Simulation summary

OH⁻-induced splitting of Ge(SiH3)(OH)2-SiH3 (SiGe model cluster) at its Ge–Si bond under aqueous conditions, 6 further explicit waters, etchant at 1 mol/L, associative path; ωB97M-V/C-PCM//B3LYP-D4 (remark: this method missed its lab check); Gibbs energy of the reactant complex relative to the separated reactants (25 °C) 0.4 kJ/mol; Gibbs energy of the first transition state relative to the separated reactants (Ge-O forms and 2 H transfers, 25 °C) 25.4 kJ/mol; Gibbs energy of the first intermediate relative to the separated reactants (adduct, 25 °C) 16.9 kJ/mol; Gibbs energy of the second transition state relative to the separated reactants (Ge-Si breaks, 25 °C) 63.3 kJ/mol; Gibbs energy of the second intermediate relative to the separated reactants (with the bond broken and a new group on the center, 25 °C) 54.1 kJ/mol; Gibbs energy of the third transition state relative to the separated reactants (H transfer, 25 °C) 64.6 kJ/mol
Ge–O scission reaction between HF and a water-solvated germanium silicate cluster (GeF3-OSi(OH)3), 3 further explicit waters, etchant at 1 mol/L, associative path; ωB97M-V/SMD//B3LYP-D4 (remark: this method missed its lab check); Gibbs energy of the reactant complex relative to the separated reactants (25 °C) 19.1 kJ/mol; Gibbs energy of the first intermediate relative to the separated reactants (adduct, 25 °C) -10.8 kJ/mol; Gibbs energy of the second transition state relative to the separated reactants (Ge-F forms and H transfer, 25 °C) -5.2 kJ/mol; Gibbs energy of the second intermediate relative to the separated reactants (adduct, 25 °C) -47.0 kJ/mol; Gibbs energy of the third intermediate relative to the separated reactants (adduct, 25 °C) -55.9 kJ/mol; Gibbs energy of the fourth transition state relative to the separated reactants (Ge-O breaks and H transfer, 25 °C) -13.7 kJ/mol
splitting of Si(OH)3–CH3 (a cluster mimicking low-k organosilica) at the Si–C bond by OH⁻ under aqueous conditions, 4 further explicit waters, etchant at 1 mol/L, associative path; r²SCAN-D4/SMD//B3LYP-D4 (remark: this method missed its lab check); Gibbs energy of the reactant complex relative to the separated reactants (25 °C) -13.9 kJ/mol; Gibbs energy of the first transition state relative to the separated reactants (Si-O forms, 25 °C) 48.3 kJ/mol; Gibbs energy of the intermediate relative to the separated reactants (adduct, 25 °C) 34.1 kJ/mol; Gibbs energy of the second transition state relative to the separated reactants (Si-C breaks and H transfer, 25 °C) 123.9 kJ/mol; Gibbs energy of the product complex relative to the separated reactants (25 °C) -106.9 kJ/mol
aqueous cleavage of the Si-O bond of Si(CH3)2(OH)-OH (a cluster model of a low-k organosilicate) by OH⁻, 3 further explicit waters, etchant at 1 mol/L, associative path; ωB97M-V/SMD//B3LYP-D4 (remark: this method missed its lab check); Gibbs energy of the reactant complex relative to the separated reactants (25 °C) 2.1 kJ/mol; Gibbs energy of the first transition state relative to the separated reactants (Si-O forms, 25 °C) 61.4 kJ/mol; Gibbs energy of the intermediate relative to the separated reactants (adduct, 25 °C) 55.0 kJ/mol; Gibbs energy of the second transition state relative to the separated reactants (Si-O breaks, 25 °C) 61.7 kJ/mol; Gibbs energy of the product complex relative to the separated reactants (25 °C) -0.1 kJ/mol